Calculated properties

| crystal | space group | functional | remark | top optical phonon [cm⁻¹] |
|---|---|---|---|---|
| Ni4ZnO5 | C2/m | r2SCAN+U | without LO-TO splitting | 524 |
| monoclinic lanthanum scandium borate | C2/c | r2SCAN meta-GGA | without LO-TO splitting | 1355 |